HSE06 gives MgAlCH [No. 166] a computed band gap of 1.77 eV. HSE06 predicts that Ge4SiTe5 [R3m] has a computed band gap of 0.58 eV. r²SCAN predicts that Hg2SiSe4 [P-42m] has a computed band gap of 0.98 eV. r2SCAN+U gives WO3 [P63/m] a computed band gap of 3.80 eV. In experiments on WO3 (P21/c), the band gap is 2.6 eV (bulk). HSE06 predicts that strontium ytterbium hafnium oxide (SrYbHf₂O₆) [No. 31] has a computed band gap of 2.25 eV. HSE06 gives CsNaY₃(O₂)F₉ [No. 38] a computed band gap of 5.50 eV. HSE06 gives strontium lanthanum titanium nitride (SrLaTiN₃) [No. 15] a computed band gap of 2.89 eV. HSE06 predicts that sodium gold antimonide (Na₂AuSb) [No. 63] has a computed band gap of 0.66 eV. HSE06 predicts that Hg₃SeS₂ [No. 5] has a computed band gap of 2.12 eV. G0W0 with spin-orbit coupling predicts that fluorite-type barium bromide has a computed band gap of 6.97 eV. r2SCAN+rVV10 predicts that ordered Ga₀.₅Al₀.₅Si₂As [No. 186] has a computed band gap of 0.89 eV. r2SCANh gives ZrZnPN [No. 156] a computed band gap of 0.64 eV.